{"compound": "InSb", "space_group": "Pmmn, orthorhombic", "system": "-0.75% uniaxial strain parallel to [100]", "method": "DFT (PBE)", "longest distance from Sb to its first shell of neighbours [Å]": 3.290}
{"compound": "Bi₅SbSe₄Te₅", "space_group": "Cm, monoclinic", "system": "-1.2% equibiaxial strain in (001)", "method": "PBE+D3(BJ)", "longest distance from Sb to its first shell of neighbours [Å]": 3.162, "strain normal to the (001) plane [%]": 1.316}
{"compound": "Ga₃InAs₂Sb₂", "space_group": "Amm2, orthorhombic", "system": "+1.5% equibiaxial strain in (010)", "method": "DFT (r2SCAN)", "longest distance from Sb to its first shell of neighbours [Å]": 2.770, "strain normal to the (010) plane [%]": -0.775}
{"compound": "Zn₃PSb", "space_group": "Pmm2, orthorhombic", "system": "-1.2% equibiaxial strain in (001)", "method": "DFT (PBEsol)", "longest distance from Sb to its first shell of neighbours [Å]": 2.719, "strain normal to the (001) plane [%]": 1.209}
{"compound": "beta-SbO₂", "space_group": "C2/c, monoclinic", "system": "+0.8% uniaxial strain parallel to [001]", "method": "DFT (PBEsol)", "longest distance from Sb to its first shell of neighbours [Å]": 2.217, "mean transverse strain [%]": -0.105}
{"compound": "ordered Ga₀.₇₅Al₀.₂₅Sb", "space_group": "Pmm2, orthorhombic", "system": "+0.75% uniaxial strain parallel to [010]", "method": "DFT (PBEsol)", "longest distance from Sb to its first shell of neighbours [Å]": 2.674, "mean transverse strain [%]": -0.184}
{"compound": "SbSBr", "space_group": "Pnma, orthorhombic", "method": "PBE+D3(BJ)", "longest distance from Sb to its first shell of neighbours [Å]": 2.946}
{"compound": "TaSbO5", "space_group": "Pm", "system": "+1.6% biaxial strain in the (100) plane", "method": "DFT (LDA)", "longest distance from Sb to its first shell of neighbours [Å]": 2.101, "strain normal to the (100) plane [%]": -1.569}
{"compound": "Sb4P3I3", "space_group": "Pm", "system": "at 1 GPa", "method": "DFT (PBEsol)", "longest distance from Sb to its first shell of neighbours [Å]": 3.298, "change in volume [%]": -4.102}
{"compound": "Ga₄PAs₂Sb", "space_group": "Amm2, orthorhombic", "system": "-1% uniaxial strain parallel to [010]", "method": "DFT (PBE)", "longest distance from Sb to its first shell of neighbours [Å]": 2.614, "mean transverse strain [%]": 0.222}
{"compound": "Cu₅AgSb₂", "space_group": "Amm2, orthorhombic", "system": "+2% equibiaxial strain in (001)", "method": "DFT (PBE)", "longest distance from Sb to its first shell of neighbours [Å]": 3.187, "strain normal to the (001) plane [%]": -3.642}
{"compound": "ordered Ga₀.₂Al₀.₈Sb", "space_group": "Cm, monoclinic", "system": "+1.2% equibiaxial strain in (100)", "method": "DFT (PBE)", "longest distance from Sb to its first shell of neighbours [Å]": 2.722, "strain normal to the (100) plane [%]": -0.737}
{"compound": "ZnMnSb₂O₇", "space_group": "C2, monoclinic", "system": "+0.8% uniaxial strain parallel to [010]", "method": "DFT (PBE)", "longest distance from Sb to its first shell of neighbours [Å]": 2.089, "mean transverse strain [%]": -0.251}
{"compound": "AlGaAsSb", "space_group": "Pmm2, orthorhombic", "system": "-2.25% uniaxial strain parallel to [100]", "method": "DFT (PBEsol)", "longest distance from Sb to its first shell of neighbours [Å]": 2.630, "mean transverse strain [%]": 0.555}
{"compound": "GaInNSb", "space_group": "Pmc2₁, orthorhombic", "method": "DFT (r2SCAN)", "longest distance from Sb to its first shell of neighbours [Å]": 2.873}
{"compound": "Sb2Se3", "space_group": "Pnma", "system": "-2% biaxial strain in the (100) plane", "method": "PBE+D3(BJ)", "longest distance from Sb to its first shell of neighbours [Å]": 3.044, "strain normal to the (100) plane [%]": 2.211}
{"compound": "FeSbO4", "space_group": "Cmmm", "system": "+2.4% uniaxial strain along [010]", "method": "DFT (r2SCAN)", "longest distance from Sb to its first shell of neighbours [Å]": 2.013, "mean transverse strain [%]": -0.318}
{"compound": "In₈AsPSb₆", "space_group": "Imm2, orthorhombic", "method": "DFT (r2SCAN)", "longest distance from Sb to its first shell of neighbours [Å]": 2.857}
{"compound": "CrSb₂", "space_group": "Fdd2, orthorhombic", "method": "DFT (PBE)", "longest distance from Sb to its first shell of neighbours [Å]": 2.903}
{"compound": "costibite CoSbS", "method": "DFT (PBEsol)", "longest distance from Sb to its first shell of neighbours [Å]": 2.549}
{"compound": "Sn₂Cu₅Ag₄Sb", "space_group": "Cm, monoclinic", "system": "-4.5% equibiaxial strain in (001)", "method": "DFT (PBEsol)", "remark": "doubtful", "longest distance from Sb to its first shell of neighbours [Å]": 2.958}
{"compound": "Al3AsSb2", "space_group": "Imm2", "system": "+0.8% biaxial strain in the (001) plane", "method": "DFT (LDA)", "longest distance from Sb to its first shell of neighbours [Å]": 2.661, "strain normal to the (001) plane [%]": -0.832}
{"compound": "GaIn₅Sb₆", "space_group": "C2/m, monoclinic", "system": "at a pressure of 1 GPa", "method": "DFT (r2SCAN)", "longest distance from Sb to its first shell of neighbours [Å]": 3.078, "change in volume [%]": -1.704}
{"compound": "ordered Ga₀.₂₅In₀.₇₅Sb", "space_group": "Amm2, orthorhombic", "system": "+1.2% uniaxial strain parallel to [010]", "method": "DFT (PBEsol)", "longest distance from Sb to its first shell of neighbours [Å]": 2.845, "mean transverse strain [%]": -0.325}